Relaxed structures from a DFT study of the reaction Ga(CH3)3(g) + NH2* → NH(Ga(CH3)2)* + CH4(g) (exchange with a surface group; the two bonds swap partners) at a surface In atom on otherwise H-covered InN(0001)

They can include metastable forms and reference structures, such as a clean host or a free molecule. Learned potentials proposed many of the starting structures, and made any amorphous part.

A slab (B3C3F9GaH28In48N49), relaxed in r2SCAN+rVV10 with the first 45 atoms held:
141
Lattice="12.2549 0 0 -6.1275 10.6131 0 0 0 30" pbc="T T F"
F 3.507 1.156 6
F 9.5 2.459 6
F -0.753 3.46 6
F -2.62 4.693 6
F 3.373 5.997 6
F 5.375 6.998 6
F 3.507 8.231 6
F -2.754 9.535 6
F -0.753 10.536 6
B 4.085 0 6.457
B -2.042 3.538 6.457
B 4.085 7.075 6.457
H 10.213 0 6.987
H 1.021 1.769 6.987
H 7.149 1.769 6.987
H 4.085 3.538 6.987
H 1.021 5.307 6.987
H 7.149 5.307 6.987
H -2.043 7.075 6.987
H -5.106 8.844 6.987
H 1.021 8.844 6.987
N 4.085 0 7.997
N 10.213 0 7.997
N 1.021 1.769 7.997
N 7.149 1.769 7.997
N -2.042 3.538 7.997
N 4.085 3.538 7.997
N 1.021 5.307 7.997
N 7.149 5.307 7.997
N -2.043 7.075 7.997
N 4.085 7.075 7.997
N -5.106 8.844 7.997
N 1.021 8.844 7.997
In 2.042 0 8.685
In 8.17 0 8.685
In -1.021 1.769 8.685
In 5.106 1.769 8.685
In 2.042 3.538 8.685
In 8.17 3.538 8.685
In -1.021 5.307 8.685
In 5.106 5.307 8.685
In -4.085 7.075 8.685
In 2.042 7.075 8.685
In -1.021 8.844 8.685
In 5.106 8.844 8.685
N 11.234 1.761 10.849
N 2.044 3.54 10.829
N 8.166 3.538 10.849
N -1.018 5.308 10.848
N 5.109 5.301 10.841
N 2.037 7.076 10.838
N 8.165 7.077 10.826
N -1.015 8.842 10.847
N 5.107 8.851 10.838
N -4.09 10.609 10.849
N 2.047 10.61 10.827
N 5.106 1.773 10.851
In 1.022 1.772 11.541
In 7.152 1.762 11.542
In -2.048 7.077 11.538
In 4.085 7.078 11.538
In -2.041 3.535 11.554
In 4.085 3.545 11.555
In 1.026 5.312 11.55
In 7.146 5.31 11.55
In 1.029 8.843 11.554
In 7.139 8.84 11.555
In -2.044 10.61 11.553
In 4.085 10.606 11.56
N 1.026 1.779 13.691
N 7.156 1.753 13.691
N -2.039 3.532 13.743
N 4.079 3.553 13.709
N 1.035 5.315 13.697
N 7.147 5.321 13.697
N -2.057 7.078 13.683
N 4.085 7.08 13.693
N 1.042 8.847 13.699
N 7.131 8.83 13.701
N -2.045 10.606 13.744
N 4.079 10.597 13.709
In 11.25 1.727 14.391
In 5.122 1.796 14.368
In 2.034 3.545 14.426
In 8.132 3.54 14.376
In -1.002 5.341 14.374
In 5.109 5.327 14.418
In -4.086 7.081 14.442
In 2.056 7.08 14.437
In -0.99 8.806 14.381
In -4.131 10.603 14.38
In 5.097 8.833 14.452
In 2.046 10.609 14.456
N 8.139 3.524 16.55
N -1.016 5.346 16.543
N 8.171 0.005 16.586
N -0.989 1.737 16.572
N 5.119 1.79 16.557
N 2.032 3.548 16.566
N 5.127 5.317 16.563
N -4.083 7.083 16.567
N 2.034 7.083 16.569
N -0.999 8.805 16.553
N 5.102 8.851 16.591
N -4.131 10.61 16.554
In -2.036 3.539 16.871
In -2.051 10.594 16.859
In 4.077 3.578 17.211
In 4.077 7.093 17.336
In 7.167 1.745 17.379
In 1.038 1.785 17.378
In 1.022 5.328 17.353
In 7.162 5.325 17.353
In -2.071 7.078 17.394
In 1.041 8.844 17.39
In 7.134 8.821 17.392
In 4.076 10.597 17.4
H 10.218 0.066 19.136
H 1.173 1.797 19.121
H 6.994 1.865 19.114
H 0.965 5.243 19.088
H 7.183 5.241 19.089
H -2.01 7.068 19.126
H -5.075 8.866 19.129
H 0.99 8.858 19.127
N 4.073 3.267 19.435
C 4.066 6.634 19.499
H 3.252 2.672 19.563
H 4.886 2.66 19.561
H 3.148 6.046 19.596
H 5.004 6.084 19.619
H 4.034 7.489 20.17
Ga 4.072 4.508 20.997
H 1.514 4.431 21.088
H 6.631 4.535 21.091
C 2.309 4.591 21.815
C 5.829 4.597 21.825
H 2.152 5.559 22.292
H 5.942 5.526 22.386
H 5.933 3.766 22.527
H 2.239 3.821 22.587

A slab (B3C3F9GaH28In48N49), relaxed in r2SCAN+rVV10 with the first 45 atoms held:
141
Lattice="12.2549 0 0 -6.1275 10.6131 0 0 0 30" pbc="T T F"
F 3.507 1.156 6
F 9.5 2.459 6
F -0.753 3.46 6
F -2.62 4.693 6
F 3.373 5.997 6
F 5.375 6.998 6
F 3.507 8.231 6
F -2.754 9.535 6
F -0.753 10.536 6
B 4.085 0 6.457
B -2.042 3.538 6.457
B 4.085 7.075 6.457
H 10.213 0 6.987
H 1.021 1.769 6.987
H 7.149 1.769 6.987
H 4.085 3.538 6.987
H 1.021 5.307 6.987
H 7.149 5.307 6.987
H -2.043 7.075 6.987
H -5.106 8.844 6.987
H 1.021 8.844 6.987
N 4.085 0 7.997
N 10.213 0 7.997
N 1.021 1.769 7.997
N 7.149 1.769 7.997
N -2.042 3.538 7.997
N 4.085 3.538 7.997
N 1.021 5.307 7.997
N 7.149 5.307 7.997
N -2.043 7.075 7.997
N 4.085 7.075 7.997
N -5.106 8.844 7.997
N 1.021 8.844 7.997
In 2.042 0 8.685
In 8.17 0 8.685
In -1.021 1.769 8.685
In 5.106 1.769 8.685
In 2.042 3.538 8.685
In 8.17 3.538 8.685
In -1.021 5.307 8.685
In 5.106 5.307 8.685
In -4.085 7.075 8.685
In 2.042 7.075 8.685
In -1.021 8.844 8.685
In 5.106 8.844 8.685
N 5.109 1.775 10.846
N 2.037 3.539 10.828
N 8.172 3.555 10.844
N 5.11 5.307 10.843
N -4.083 7.078 10.834
N -1.017 8.831 10.836
N 5.113 8.839 10.846
N -4.103 10.608 10.837
N 2.047 10.595 10.823
N 11.231 1.765 10.85
N -1.019 5.32 10.854
N 2.039 7.079 10.852
In 1.023 1.765 11.547
In 7.17 1.766 11.507
In 4.08 3.548 11.539
In -2.052 10.6 11.517
In 4.088 10.601 11.545
In -2.038 3.544 11.555
In 1.023 5.31 11.554
In 7.143 5.317 11.561
In -2.046 7.085 11.571
In 4.087 7.074 11.563
In 1.01 8.842 11.567
In 7.149 8.841 11.568
N 7.202 1.756 13.639
N 1.027 1.765 13.695
N 4.069 3.541 13.687
N -2.035 3.551 13.746
N 1.032 5.306 13.709
N 7.131 5.324 13.716
N -2.053 7.102 13.727
N 4.089 7.065 13.744
N -5.098 8.837 13.717
N 0.995 8.853 13.719
N -2.062 10.596 13.669
N 4.087 10.587 13.691
In 5.143 1.753 14.261
In 11.244 1.729 14.371
In 2.034 3.527 14.42
In 8.133 3.541 14.373
In 5.101 5.273 14.444
In -1.004 5.356 14.391
In 2.025 7.092 14.409
In 5.125 8.847 14.431
In -4.09 10.611 14.428
In 2.051 10.607 14.426
In 8.165 7.077 14.474
In -1.04 8.87 14.47
N 5.236 1.76 16.352
N 11.223 1.73 16.538
N 8.152 3.559 16.547
N 2.068 10.599 16.55
N 2.016 0.02 16.576
N 2.027 3.516 16.577
N 5.078 5.223 16.644
N -0.996 5.364 16.584
N 2.011 7.097 16.569
N 8.159 7.063 16.605
N 5.13 8.845 16.592
N -1.07 8.907 16.641
In -2.032 3.548 16.871
In 4.085 7.072 17.103
In 4.074 0.149 17.195
In 4.085 3.357 17.194
In 7.184 1.748 17.299
In 1.05 5.305 17.296
In 0.984 1.759 17.382
In 7.156 5.31 17.417
In -2.074 7.118 17.428
In -5.082 8.845 17.406
In 0.998 8.891 17.373
In 4.066 10.594 17.397
N 3.915 1.749 18.803
H 7.011 1.806 19.036
H 10.224 0.01 19.13
H 0.859 1.846 19.116
H 1.112 5.278 19.115
H 3.991 5.904 19.093
H 2.976 7.482 19.138
H -5.07 8.887 19.144
H 1.039 8.876 19.111
H 7.088 5.224 19.152
H -1.987 7.025 19.159
H 4.764 1.75 19.368
H 3.134 1.762 19.455
C 3.546 6.718 19.68
H 4.318 7.186 20.289
Ga 2.064 5.717 20.675
H 3.59 3.636 20.817
H 0.363 7.619 20.992
H 1.897 3.176 21.091
C 2.652 3.94 21.285
C 0.712 6.786 21.6
H -0.144 6.169 21.874
H 2.817 3.974 22.365
H 1.144 7.191 22.519

A slab (B3C2F9GaH24In48N49), relaxed in r2SCAN+rVV10 with the first 45 atoms held:
136
Lattice="12.2549 0 0 -6.1275 10.6131 0 0 0 30" pbc="T T F"
F 3.507 1.156 6
F 9.5 2.459 6
F -0.753 3.46 6
F -2.62 4.693 6
F 3.373 5.997 6
F 5.375 6.998 6
F 3.507 8.231 6
F -2.754 9.535 6
F -0.753 10.536 6
B 4.085 0 6.457
B -2.042 3.538 6.457
B 4.085 7.075 6.457
H 10.213 0 6.987
H 1.021 1.769 6.987
H 7.149 1.769 6.987
H 4.085 3.538 6.987
H 1.021 5.307 6.987
H 7.149 5.307 6.987
H -2.043 7.075 6.987
H -5.106 8.844 6.987
H 1.021 8.844 6.987
N 4.085 0 7.997
N 10.213 0 7.997
N 1.021 1.769 7.997
N 7.149 1.769 7.997
N -2.042 3.538 7.997
N 4.085 3.538 7.997
N 1.021 5.307 7.997
N 7.149 5.307 7.997
N -2.043 7.075 7.997
N 4.085 7.075 7.997
N -5.106 8.844 7.997
N 1.021 8.844 7.997
In 2.042 0 8.685
In 8.17 0 8.685
In -1.021 1.769 8.685
In 5.106 1.769 8.685
In 2.042 3.538 8.685
In 8.17 3.538 8.685
In -1.021 5.307 8.685
In 5.106 5.307 8.685
In -4.085 7.075 8.685
In 2.042 7.075 8.685
In -1.021 8.844 8.685
In 5.106 8.844 8.685
N 2.038 0.001 10.847
N -1.02 1.767 10.847
N 5.108 1.772 10.848
N 2.043 3.538 10.827
N 8.167 3.538 10.847
N -1.019 5.308 10.848
N 5.108 5.302 10.845
N -4.086 7.076 10.827
N 2.035 7.075 10.843
N -1.019 8.841 10.846
N 5.109 8.85 10.842
N 2.043 10.612 10.826
In 10.211 0 11.549
In 1.022 1.773 11.548
In 7.152 1.766 11.545
In 7.149 5.309 11.548
In -2.045 7.075 11.545
In 4.082 7.078 11.543
In 1.023 8.846 11.549
In 7.148 8.842 11.548
In -2.043 3.538 11.559
In 4.082 3.538 11.551
In 1.024 5.305 11.551
In -2.044 10.611 11.554
N 1.027 1.782 13.696
N 7.16 1.757 13.692
N 4.074 3.538 13.701
N 10.211 3.537 13.746
N 1.031 5.298 13.698
N 7.152 5.318 13.696
N -2.053 7.074 13.693
N 4.079 7.085 13.713
N 7.151 8.834 13.694
N 1.029 8.853 13.695
N -2.044 10.609 13.739
N 4.075 10.612 13.694
In 2.006 0 14.39
In 11.25 1.736 14.397
In 5.128 1.792 14.385
In 8.133 3.538 14.392
In -1.001 5.336 14.393
In 5.109 5.301 14.386
In -4.084 7.078 14.446
In 2.021 7.077 14.405
In -1.001 8.811 14.392
In 5.115 8.864 14.402
In 2.042 3.538 14.46
In 2.046 10.61 14.456
N 5.11 5.309 16.537
N 2.004 0.006 16.561
N -0.999 1.739 16.568
N 5.14 1.776 16.555
N 2.044 3.538 16.591
N 8.128 3.536 16.574
N -1.003 5.338 16.563
N -4.083 7.079 16.575
N 2.005 7.077 16.562
N -1.005 8.8 16.565
N 5.127 8.884 16.558
N 2.046 10.61 16.577
In -2.041 3.538 16.893
In -2.044 10.602 16.885
In 4.076 7.1 17.007
In 4.086 3.54 17.342
In 7.138 5.329 17.336
In 10.195 -0.001 17.405
In 7.161 1.741 17.416
In 1.036 1.79 17.419
In 1.032 5.296 17.404
In -2.064 7.07 17.407
In -5.099 8.836 17.39
In 1.034 8.859 17.401
H 0.999 1.722 19.146
H 7.221 1.753 19.148
H 0.995 5.34 19.135
H 7.023 5.297 19.11
H 3.47 6.384 19.138
H -2.049 7.05 19.138
H -5.101 8.835 19.124
H 0.997 8.83 19.133
H 4.116 10.604 19.136
H 5.092 7.304 19.159
N 4.448 3.556 19.372
H 4.768 2.65 19.7
C 4.374 6.672 19.701
Ga 5.255 4.961 20.246
H 4.007 7.298 20.518
H 6.791 3.801 21.911
C 6.253 4.749 21.906
H 6.968 5.561 22.038
H 5.565 4.759 22.755
